When Cd₂MgTe₃ in Cm (ordered, space group Cm) is calculated with r²SCAN, the V/N is 34.7 Å³/atom.

When ordered In₀.₄Ga₀.₆As₀.₄Sb₀.₆ in R3m is calculated with GAM, the V/N is 31.5 Å³/atom.

When NiCo₃Ir in Imm2 ((010) biaxial strain, ε = -2%) is calculated with GGA-PBEsol, the V/N is 10.9 Å³/atom.

We ran PET-OMat-S (machine-learned potential) on Ti3MoPd2 in P-3m1 (at 4 GPa) and found that its V/N is 15.4 Å³/atom.

When IrYP in P6̄m2 is calculated with vdW-DF3-opt1, the V/N is 18.5 Å³/atom.

We ran GGA-PBEsol on TiHf₂SiO₈ in Cmm2 ((001) biaxial strain, ε = -3%) and found that its V/N is 10.2 Å³/atom.

When NbTi2SiC4 in P3m1 is calculated with N12, the V/N is 12.2 Å³/atom.

We ran r²SCAN on CaTaNO2 in I4/mcm and found that its V/N is 12.2 Å³/atom.

We ran PET-OMat-S (machine-learned potential) on Co₁₀WNb in P312 (at p = 1.5 GPa) and found that its V/N is 11.6 Å³/atom.

We ran DFT-LDA on Sb₂STe₂ in Cm (at p = 1.5 GPa) and found that its V/N is 26.6 Å³/atom.

When Cu3Sn2Sb in P4/mmm is calculated with DFT-LDA, the V/N is 17.6 Å³/atom.

When RuPrNaH₆ in F4̄3m is calculated with GGA-PBEsol, the V/N is 9.9 Å³/atom.